DFT results

| Formula | Symmetry | Method | Result |
|---|---|---|---|
| LiBrO₄·H₂O | C2/c, monoclinic | r2SCAN + SOC | valence-band spin splitting 0.00 meV; valence-band spin-splitting coefficient α 0.00 eV Å; conduction band spin-splitting energy 0.00 meV; conduction band spin splitting parameter α_c 0.00 eV Å |
| Ba₄PI₃ | Cmmm, orthorhombic | r2SCAN+rVV10 | reflectance at 450 nm 13 %; reflectance at 550 nm 11 %; reflectance at 633 nm 4 %; reflectance at 650 nm 3 % |
| Ag₃PbCl₈ | Cm, monoclinic | r2SCAN+rVV10 | density of states at the Fermi level 0.37 per eV per atom |
| BaNiIrZn | R3m, rhombohedral | DFT (r2SCAN) | size of the Ni NMR quadrupolar coupling C_Q 21.9 MHz; maximum nickel nuclear quadrupole resonance (NQR) frequency 11.0 MHz; zinc electric field gradient (V_zz) 11.2 ×10²¹ V/m²; EFG asymmetry parameter η at the Zn site 0.00; size of the Zn NMR quadrupolar coupling C_Q 33.1 MHz; maximum zinc nuclear quadrupole resonance (NQR) frequency 9.94 MHz |
| BaAgSi | Immm | DFT (r2SCAN) | interband contribution to ε_2 at 0.5 eV 21; interband contribution to ε_2 at 0.75 eV 20; interband contribution to ε_2 at 1 eV 23; interband contribution to ε_2 at 1.25 eV 16; interband contribution to ε_2 at 1.5 eV 17; interband contribution to ε_2 at 2 eV 8.3 |
| Ta₂NbMo₅ | I4/mmm, tetragonal | DFT (r2SCAN) | tantalum 5d occupation number per atom 3.9; DOS-weighted average of E − E_F over occupied Ta 5d states -2.27 eV; niobium 4d occupation number per atom 4.2; DOS-weighted average of E − E_F over occupied Nb 4d states -2.28 eV; molybdenum 4d occupation number per atom 5.2; DOS-weighted average of E − E_F over occupied Mo 4d states -2.28 eV |
| Ti4AuC2Sb | P-6m2 | DFT (r2SCAN) | bulk modulus 158 GPa |
| Ba₂CaF₈ | Cm, monoclinic | r2SCAN shifted to the HSE06 gap | refractive index (589 nm, 56° from c) 1.51; refractive index along the b axis at 589 nm 1.59; refractive index at 589 nm in a direction 25° from the a axis 2.13 |
| Rb2ZnSi2O6 | C2221 | DFT (r2SCAN) | rubidium electric field gradient (V_zz) 5.55 ×10²¹ V/m²; EFG asymmetry parameter η at the Rb site 0.59; size of the Rb NMR quadrupolar coupling C_Q 17.9 MHz; maximum rubidium nuclear quadrupole resonance (NQR) frequency 9.46 MHz; zinc electric field gradient (V_zz) 2.93 ×10²¹ V/m²; EFG asymmetry parameter η at the Zn site 0.55 |
| C₅H₈NO₃PS | P2₁/c, monoclinic | r2SCAN+rVV10 | average electron effective mass 8.80 m0 |
| C₁₂H₂₀N₁₀O₆Zn | P1̄, triclinic | r2SCAN+rVV10 | average electron effective mass 18.00 m0 |
| BaRhGa₂ | Cmcm, orthorhombic | DFT (r2SCAN) | interband contribution to ε_2 at 3 eV 8.1; interband contribution to ε_2 at 5 eV 5.2 |
| AgRhF₆ | Fm3̄m, cubic | r2SCAN + SOC | MCA constant -8.95 MJ/m³; magnetic anisotropy ΔE -8.2 meV per magnetic atom; spin magnetization μ₀M 0.16 T |
| InWOF₂ | P4/mmm, tetragonal | r2SCAN+U | separation of the two highest valence bands in the VBM spin channel 0.00 eV |
| CuInTiS₃ | Cmcm, orthorhombic | DFT (r2SCAN) | interband contribution to ε_2 at 0.5 eV 7.4; interband contribution to ε_2 at 0.75 eV 13; interband contribution to ε_2 at 1 eV 12; interband contribution to ε_2 at 1.25 eV 13; interband contribution to ε_2 at 1.5 eV 16; interband contribution to ε_2 at 2 eV 16 |
| La3PdPt2Sn3 | P-62m | DFT (r2SCAN) | cell volume per atom 24.0 Å3/atom |
| ScTaRh2 | P4/mmm | DFT (r2SCAN) | ΔH_f -0.71 eV atom⁻¹ |
| LaPd₃Al₂ | Cmcm, orthorhombic | DFT (r2SCAN) | volume-normalised absorption cross-section of a small spherical particle in water over 400–700 nm 21 μm²/μm³; volume-normalised absorption cross-section of a small spherical particle in water over 700–1350 nm 4.8 μm²/μm³ |
| TiPd₂Au₃ | P2₁/m, monoclinic | DFT (r2SCAN) | volume-normalised absorption cross-section of a small spherical particle in water over 400–700 nm 10 μm²/μm³; volume-normalised absorption cross-section of a small spherical particle in water over 700–1350 nm 3.7 μm²/μm³ |
| Sc₄Ir₂Pd | R3̄m, rhombohedral | DFT (r2SCAN) | N_3d(E_F) of Sc in states/(eV·Sc atom) 0.51; N_5d(E_F) of Ir in states/(eV·Ir atom) 0.12; N_4d(E_F) of Pd in states/(eV·Pd atom) 0.058 |
| Zr₂VSi₂ | P4/mbm, tetragonal | DFT (r2SCAN) | ω_p 1.89 eV; root mean square (RMS) electron velocity on the Fermi surface 2.04 ×10⁵ m/s; interconnect figure of merit ρλ 31.9 ×10⁻¹⁶ Ω m²; minimum plasma energy ħω_p 1.84 eV; plasma frequency along the direction where it is highest 2.00 eV; resistivity × MFP along the best axis 28.1 ×10⁻¹⁶ Ω m² |
| In2Ga3P3S3 | Pmm2 | r2SCAN shifted to the HSE06 gap | RI (long-wavelength limit) 2.64; optical dielectric constant 6.96; n(589 nm) 2.85; birefringence in the long-wavelength limit 0.027; Δn(589 nm) 0.007; direct optical absorption onset E_onset at 1 μm⁻¹ 2.73 eV |
| K₄MnO₄ | P1̄, triclinic | r2SCAN+U | average electron effective mass 4.30 m0 |
| Nb₆VRu | I4/mmm, tetragonal | DFT (r2SCAN) | d ln M/d ln V 10.6; bulk modulus −V(∂P/∂V) 182 GPa |
| Sc₃PdGe₃ | C2/m, monoclinic | DFT (r2SCAN) | ΔH_f -0.92 eV atom⁻¹ |
| Li3SbS3 | Pna21 | DFT (r2SCAN) | bandgap pressure coefficient α_P -25.4 meV/GPa; calculated band-gap deformation potential dE_g/d ln V 0.70 eV; calculated change in the smallest direct energy gap per unit volumetric strain 0.76 eV; bulk modulus −V(∂P/∂V) 27.6 GPa |
| C₁₃H₉ClN₂O₂ | P2₁, monoclinic | r2SCAN+rVV10 | mean net atomic charge of C from Bader analysis 0.18 e; mean net atomic charge of H from Bader analysis 0.15 e; mean net atomic charge of O from Bader analysis -1.20 e; mean net atomic charge of N from Bader analysis -0.53 e; mean net atomic charge of Cl from Bader analysis -0.25 e |
| Zr2Rh2BiAs | Pm | DFT (r2SCAN) | calculated minimum vertical gap between the valence and conduction bands 1.24 eV; calculated band-gap energy (incl. SOC) 1.11 eV |
| Cs₂NaAu₃(CN)₆ | P6₃/mmc, hexagonal | DFT (r2SCAN) | m_e* (DOS) 0.57 m0; effective DOS N_c (T = 300 K) 1.1e+19 per cm³; energy separation to the next conduction band 0.00 eV; hole effective mass m_h* 1.5 m0; hole density-of-states effective mass 3.6 m0; N_v at 300 K 1.7e+20 per cm³ |
| TiPd5Sn | P4/mmm | DFT (r2SCAN) | titanium electric field gradient (V_zz) -0.32 ×10²¹ V/m²; EFG asymmetry parameter η at the Ti site 0.00; size of the Ti NMR quadrupolar coupling C_Q 1.93 MHz; maximum titanium nuclear quadrupole resonance (NQR) frequency 0.413 MHz; tin electric field gradient (V_zz) -7.98 ×10²¹ V/m²; EFG asymmetry parameter η at the Sn site 0.00 |
| C₁₆H₂₀Cl₂NiO₁₀ | P1̄, triclinic | r2SCAN+rVV10 | conduction-band effective mass 11° off the bc-plane normal 13 m0; electron effective mass at 10° from the b axis 47 m0 |
| Y₈GeP₃Te₄ | R3̄m, rhombohedral | r2SCAN+rVV10 | yttrium 4d occupation number per atom 2.1; germanium 4s occupation number per atom 1.3; DOS-weighted average of E − E_F over occupied Ge 4s states -8.49 eV; germanium 4p occupation number per atom 3.3; DOS-weighted average of E − E_F over occupied Ge 4p states -1.97 eV; phosphorus 3p occupation number per atom 4.0 |